DFT results

hybrid DFT (HSE06) run on Li3S8SbZn4 (P-4, no. 81) finished: calculated energy gap = 1.8 eV
G0W0 with spin-orbit coupling run on Ba2AgO3 (Cmcm) finished: calculated energy gap = 2.5 eV
DFT (r2SCAN) run on Al2CaGd2Li4N6 (C2/m, no. 12) finished: calculated energy gap = 2.5 eV
r²SCAN+rVV10 run on cubic barium fluoride finished: calculated energy gap = 7.3 eV [lab value: band gap = 11.0 eV (cubic fluorite)]
DFT (r2SCAN) run on As2O9Zr2 (C2/m, no. 12) finished: calculated energy gap = 4.8 eV
hybrid DFT (HSE06) run on weberite-type calcium pyroantimonate finished: calculated energy gap = 3.9 eV [lab value: band gap = 3.9 eV (weberite)]
hybrid DFT (HSE06) run on NaAlSi2N4 (Pc) finished: calculated energy gap = 4.8 eV
DFT (r2SCAN) run on Mg2GaPN4 (Pmn21) finished: calculated energy gap = 3.1 eV
hybrid DFT (HSE06) run on In3S2Sc3Se4 (P-3m1, no. 164) finished: calculated energy gap = 0.6 eV
DFT (r2SCAN) run on hafnium tin oxide (HfSnO4) (Cmmm, no. 65) finished: calculated energy gap = 3.0 eV
hybrid DFT (HSE06) run on Rb3Y4Cu6O4I13 (Pmma) finished: calculated energy gap = 3.4 eV
hybrid DFT (HSE06) run on Al4SbSiTe3 (P3m1) finished: calculated energy gap = 0.8 eV